Simulation summary

Crystal; Symmetry; System; Method; Remark; Substitutional energy [eV]
LiBa3Ta2O9; P-3m1; Nb substituting for Ta, 1 in 6; DFT-r2SCAN; doubtful; 0.68